With r²SCAN+rVV10, we obtain for one vanadium atom on an unsupported 1T-phase TiS2 monolayer with one sulfur vacancy on the upper side (where it lands from above) a net atomic charge of V from Bader analysis of 0.91 e, a site-projected moment of V (Hirshfeld scheme) of 3.05 μ_B, a total magnetic moment of 1 μ_B, a r_min(V–S) of 2.35 angstrom and a r_min(V–Ti) of 2.95 angstrom.

With r²SCAN on r²SCAN+rVV10 geometries, we obtain for an N atom (in C9H24N3Zr; bonded to 2 C and Zr; N-C 1.45 to 1.46 Å, N-Zr 2.07 Å) of the adsorbed product of the step O-H* + Zr(NEtMe)4 → O-Zr(NEtMe)3* + HNEtMe on OH-terminated amorphous Ta2O5 (4.7 OH nm⁻²) (coverage 0.79 per nm²) (remark: one small patch, and a learned potential made the glass; the surface is metastable, as it has a lower form; the product may have lower forms) a ground-state partial charge on N from Bader analysis of -1.29 e, a Bader charge on core-ionised N, counting the hole's positive charge of -1.20 e and a ΔN_Bader of the adsorbate (core-hole state minus ground state, overestimates charge transfer) of 0.13.

With r²SCAN on HSE06 geometries, we obtain for the zirconium–carbon complex (Zr_Si–C_Si) in low quartz (silicon dioxide) (charge -1, spin 1/2, about C1 symmetry, nucleus: O with 1 C at 1.38 Å and 1 Si at 1.63 Å, 1.38 Å from the atom with the most spin) (remark: a lower, rearranged state exists) an eQV_zz/h at the ¹⁷O nucleus of -8.30 MHz and a spin-up minus spin-down electron count in the atom's Voronoi cell of 0.092 electrons.

With DFT (r2SCAN), we obtain for Pt on Ge's site at the 90° Shockley partial in Ge [Fd-3m] (Burgers vector 1/6⟨112⟩, line along ⟨110⟩, glide plane (111), core structure: glide set, with the single-period reconstruction, one defect per 16.1 Å of line) (remark: this method missed its lab check in Si; the clean core has a lower form, which was corrected for) a binding energy to the dislocation (positive = attractive) at a Fermi level 0.02 eV above the VBM of 1.18 eV and a binding energy to the dislocation (positive = attractive) at a Fermi level 0.25 eV above the VBM of 1.21 eV.

Calculations on the gas-phase dissociation MoF5(NiPr2) → MoF4(NiPr2) + F with ωB97M-V//ωB97X-D3(BJ) (remark: not checked against measurements) yield a bond dissociation energy at 0 K of 3.16 eV.

Calculations on substitutional K on the Hf site in amorphous Hf41Si11N48 (mean over sites) with PBEsol on r²SCAN geometries (remark: not checked against measurements; a learned potential made the glass) yield a substitutional formation energy referenced to bulk K and bulk Hf of 3.58 eV.

Calculations on an orthorhombic (Pca2_1) ZrO2(001) ferroelectric capacitor with W(110) electrodes at zero bias (8 cation planes thick, bcc W strained to fit the film, abrupt single-domain model, polarization counted from cubic fluorite, with 1 O added for each outermost cation at its top interface) with TASK on r²SCAN+rVV10 geometries (remark: not checked against measurements; such voltages were far off in lab checks, mostly with the wrong sign) yield a built-in bias Vbi (TE minus BE electron barrier, D = 0) of -0.09 V.

Calculations on an ordered monolayer of the carboxylic acid C12H24O2 (R-COOH → RCOO* + ½ H2, R = undecyl) on bare Ir(111) (4.49 molecules per nm², 2 per cell) with BEEF-vdW on rev-vdW-DF2 geometries (remark: this kind of calculation missed its lab check; such changes were mostly too negative) yield a change in work function after coating (Δφ) of -1.85 eV.

Calculations on Hf on Ga's site next to a vacancy of O in β-Ga2O3 [C2/m] (on the Ga site with 6 O neighbours at a mean 2.00 Å and the O site with 3 Ga neighbours at a mean 1.87 Å, net spin 1 μB at charge +2 and 0 μB at charge +1, in a metastable form at charge +2) with DFT (r2SCAN) (remark: one charge is never the lowest (negative U); the pair isn't bound at some charges; from an extrapolated curve; such barriers missed their lab check, and real ones can be far lower) yield a classical e⁻ capture barrier (CCD curve crossing, q_initial = +2) of 0.20 eV and an electron capture barrier from Marcus theory (initial charge state +2) of 0.25 eV.

With DD-r²SCAN, we obtain for the indium–chlorine complex (In_Zn–Cl_Se) in zinc(II) selenide (in its lowest form at each charge) (remark: the pair may not be bound; not checked against measurements) a relaxation volume of the defect with charge +2, electron chemical potential at the VBM of 22.3 Å³, a relaxation volume of the defect with charge +2, electron chemical potential at the CBM of 44.7 Å³, a sensitivity of the defect formation energy to biaxial tensile strain in the (001) plane, charge state +2, electron chemical potential at the VBM of -77 meV/%, a minimum ∂E_form/∂ε over orientations, uniaxial tension along [110] with lateral relaxation, charge state +2, Fermi level at Ev of -41 meV/% and a strain coefficient of the formation energy (tension positive) for uniaxial loading along [110] with free lateral relaxation, most positive over orientations, charge +2, Fermi level at EV of -36 meV/%.

With optB88-vdW//rev-vdW-DF2, we obtain for SiH3SiHSiH3 adsorbed on Si-terminated NbSi2(10-12) precovered with 16.3 F per nm² (1.53 nm² cell) (remark: the same calculation in rev-vdW-DF2 missed its lab check on clean surfaces; the surface itself rearranges; the layer rearranges into a lower form than its reference; an adsorbed state may be short-lived; the layer has a lower arrangement that the search missed; may include a further rebuilding of the surface) a ΔE_ads relative to the clean surface (positive = weaker adsorption) of 0.68 eV.

Calculations on the vacancy–arsenic complex (V_Ga–As_Ga) in gallium(III) arsenide (charge -2, spin 1/2, about Cs symmetry, nucleus: Ga with 4 As at 2.45 to 2.46 Å, 6.11 Å from the atom with the most spin, mean of 2 alike) with PBEsol on HSE06 geometries (remark: the isotropic part lacks core polarization) yield an isotropic hf interaction constant a of ⁶⁹Ga of 68.5 MHz and a ⁶⁹Ga anisotropic hyperfine parameter b (A∥ = a + 2b) of 1.49 MHz.

With hybrid DFT (HSE06), we obtain for interstitial Mn in monoclinic As2Se3 [P21/c] (remark: a lower state may be missing; a further charge may be stable; this method missed its lab check) a highest stable charge state of 2 e.

With DFT (PBEsol), we obtain for C diffusion along the Σ13 (31-40)[0001] symmetric tilt grain boundary in hcp Ru (remark: the same calculation in r2SCAN missed its lab check) an Em of interstitial C along [0001] of 0.89 eV and an Em of interstitial C along [5-720] of 2.01 eV.

With DD-r²SCAN, we obtain for N on O's site next to N on O's site in monoclinic HfO2 [P21/c] (on the O site with 3 Hf neighbours at a mean 2.08 Å and the O site with 3 Hf neighbours at a mean 2.08 Å, net spin 2 μB at charge +2 and 1 μB at charge +1) (remark: the spin is unsure; such values missed their lab check) a free-to-bound emission linewidth at 0 K (electron capture in charge state +2) of 0.56 eV.

With binary-encounter-Bethe (BEB) theory on G0W0 levels//ωB97X-D3(BJ), we obtain for gaseous InH(OMe) (name: hydrido(methoxo)indium) (remark: not checked against measurements) a Maxwellian electron-impact ionization rate coefficient at Te = 2 eV of 4.5e-16 m³/s, a Maxwellian electron-impact ionization rate coefficient at Te = 3 eV of 2.9e-15 m³/s, a Maxwellian electron-impact ionization rate coefficient at Te = 5 eV of 1.6e-14 m³/s and a Maxwellian electron-impact ionization rate coefficient at Te = 10 eV of 7.3e-14 m³/s.

With RPBE on rescaled PBEsol geometries, we obtain for the (7 -1 1) facet of nickel [Fm-3m] (unreconstructed, vicinal to (100)) (remark: not checked against measurements) a surface energy σ of 2.03 J/m^2.

Calculations on Se on O's site in tetragonal PbTiO3 [P4mm] (on the 1b site with 1 Ti neighbours at a mean 1.76 Å) with r²SCAN with HSE06 band edges (remark: an unsure finite-size correction; the host's gap is unsure) yield a (1+/6+) level relative to the valence band maximum of 0.52 eV and a (1+/6+) level's depth below the conduction band minimum of 2.54 eV.

Calculations on wurtzite ZnO with Cd on 8.33% of the cation sites ((0001) film at -3% biaxial strain, one quasi-random Zn44Cd4O48 cell) with r²SCAN+rVV10 (remark: this method missed its lab check) yield an εxx^∞ (x ⊥ c) of 4.57 and an ε∞ parallel to c of 4.81.

With rev-vdW-DF2//r²SCAN+rVV10, we obtain for the etch step *GaCl2 + *N + HF(g) + H2O(g) → *GaCl2-F + *N-H + H2O(g), where F is shared with Ga (HF splitting its H-F bond over GaCl2 and N, with H2O as the proton's relay) on GaN(0001) with Cl:Ga(top) = 3:4 (1.05 nm² cell) (remark: not checked against measurements; other bonds change too; the polar slab has an unscreened field; the product isn't quite the equation's) a ΔE (separated reactants → separated products) of 0.58 eV, a final-state energy before desorption, relative to the separated reactants of -0.17 eV and a ΔE_des of the gaseous product of 0.75 eV.

Calculations on In substituting for Si at the C core of the Lomer edge dislocation in silicon carbide [F-43m] (Burgers vector 1/2⟨110⟩, line along ⟨110⟩, glide plane (001), core structure: 5/7 ring, one defect per 12.3 Å of line) with HSE06 on r²SCAN geometries (remark: not checked against measurements; the crystal between the cell's cores is strongly sheared) yield a most stable charge state at the dislocation core with the Fermi level at mid-gap of -1 e, an equilibrium charge state q in the bulk for EF = E_VBM + Eg/2 of -1 e, a Fermi level above the bulk VBM at which the defect in the bulk changes between charge states +1 and 0 of 0.03 eV and a Fermi level above the bulk VBM at which the defect in the bulk changes between charge states 0 and -1 of 0.47 eV.

Calculations on the etch step F2(g) → F (on the site's own Si and its neighbour Si) + F (on the site's own Si), with the surface's Si-Si (the named bond) parted (the first reaction of F2 near the Si-Si chain bond of (*Si)(*SiF)SiF2; once the site has reacted with 1 F2) on Si(110):F (1 F per top Si) (1.25 nm² cell) with r²SCAN+rVV10 (remark: this method missed its lab check on barriers; another bond may react more easily; no saddle was found) yield an Ea from the start of the path of 0.00 eV.

Calculations on the surface reaction SiHCl2_ads → SiHCl_ads + Cl_ads on C54-type TiSi2(131) terminated by both Si and Ti atoms (axis convention a < b < c) with harmonic transition-state theory on RPBE//rev-vdW-DF2 (remark: no saddle, as the path falls straight to the products) yield a log10(kf/s⁻¹) at 200 °C of 13.0, a log10(kf/s⁻¹) at 300 °C of 13.1, a log10(kf/s⁻¹) at 400 °C of 13.1 and a common logarithm of the rate constant of the back reaction in s⁻¹ per site, at 300 °C and unit coverages of 4.3.

Calculations on the reaction Al(CH3)2Cl* → Al(CH3)2* + Cl* on Al-terminated Al3Ti(110) precovered with 3.6 N(CH3)2 per nm² (1.4 nm² cell) with RPBE//rev-vdW-DF2 (remark: the layer rearranges into a higher form than its reference, and a lower one may exist; it binds differently on the clean surface; the clean surface's value is doubtful) yield a difference in gas-referenced transition-state energy between the covered and clean surfaces (covered − clean) of 1.41 eV.

With hybrid DFT (HSE06), we obtain for the vacancy–tantalum complex (V_Hf–Ta_Hf) in ordered Hf0.5Zr0.5O2 [Pc] (an ordered alloy, in its lowest form at each charge) (remark: not checked against measurements) a thermodynamic transition level ε(-1/-3) relative to the valence band maximum at a hydrostatic volumetric strain of -1.5% of 1.845 eV, a thermodynamic transition level ε(-1/-3) relative to the valence band maximum at a hydrostatic volumetric strain of +1.5% of 1.753 eV, an ε(-1/-3) − E_VBM at -2% biaxial (001) strain of 1.939 eV, an ε(-1/-3) − E_VBM at +2% biaxial (001) strain of 1.670 eV, a Fermi level above EV at which the stable charge state changes between -1 and -3, at -1% strain under uniaxial stress along [100] of 1.818 eV and a Fermi level above EV at which the stable charge state changes between -1 and -3, at +1% strain under uniaxial stress along [100] of 1.774 eV.

With LDA on r²SCAN+rVV10 geometries, we obtain for a shorted capacitor of polar (Pca21) Hf0.5Zr0.5O2 (001) on Ti-ended TiN(111) and under Nb-ended NbN(111) (8 cation planes thick, ordered alloy, rock-salt TiN and rock-salt NbN strained to fit the film, abrupt single-domain model, polarization counted from cubic fluorite) (remark: not checked against measurements; an electrode reconstructed) a ΔE (Pup state minus P_down state) of -0.36 J/m^2.

With PBE0-D3(BJ)//ωB97X-D3(BJ), we obtain for the reactant complex of the gas-phase abstraction Cu(iPr-amd) + Cl → Cu(CH3CH(CH3)NC(CH2)NCH(CH3)CH3) + HCl (doublet; iPr-amd: N,N'-diisopropylacetamidinate) (remark: not checked against measurements) a ΔH(298 K) relative to separated reactants of -341.8 kJ/mol.

With rev-vdW-DF2, we obtain for WCl5 on Si-terminated tetragonal WSi2(112) with 6.4 preadsorbed Cl atoms per nm² (1.24 nm² cell) (remark: the surface itself rearranges; the layer has a lower arrangement that the search missed; may include a further rebuilding of the surface) a d(Cl_ads–Si_surf), shortest of 2.29 angstrom and a r_max(W–Cl), adsorbate-internal bonds of 2.57 angstrom.

Calculations on the gas-phase ligand exchange TaH3Cp2 + SiH2Cl2 → TaH2Cp2Cl + SiH3Cl with transition-state theory with Eckart tunneling on ωB97M-V//ωB97X-D3(BJ) (remark: not checked against measurements; part of the path wasn't followed, so the barrier may be higher) yield a log10 rate constant (cm3 molecule-1 s-1, 100 °C, high-P limit) of -26.2, a log10 rate constant (cm3 molecule-1 s-1, 200 °C, high-P limit) of -23.8, a log10 rate constant (cm3 molecule-1 s-1, 300 °C, high-P limit) of -22.2 and a log10 rate constant (cm3 molecule-1 s-1, 400 °C, high-P limit) of -21.1.

With B3LYP-D4/C-PCM, we obtain for the second intermediate along the reaction coordinate for In–O cleavage by HF2⁻ in water (In2O3 modeled as an InCl2(H2O)-OIn(OH)2(H2O) cluster) (3 further explicit waters, etchant at 1 mol/L, a path on which the metal first binds the new group; at this point: with the bond whole and a new group other than water on the metal) a distance between the central In and the leaving O of 2.202 angstrom.

Calculations on a Zn atom (bonded to 5 O at 1.92 to 2.39 Å) in amorphous In-Ga-Zn oxide (In:Ga:Zn = 1:1:4) (defect-free, quenched sample 5) with r²SCAN with semicore states (remark: such values missed their lab check; a learned potential made the glass) yield a ⁶⁷Zn C_Q of -27.6 MHz.

Calculations on a shorted capacitor of tetragonal (P4mm) PbZr0.5Ti0.5O3 (001) between Ni-ended NiAl(001) electrodes (16 cation planes thick, ending in (Zr,Ti)O2 below and PbO above, ordered alloy, CsCl-type NiAl strained to fit the film, abrupt single-domain model) with LDA on r²SCAN+rVV10 geometries (remark: not checked against measurements; carriers spilled into the film in r2SCAN+rVV10, so barriers and fields reflect a pinned band edge, not the interface) yield an up-minus-down polarization difference in n-type SBH, averaged over both electrodes of 0.23 eV.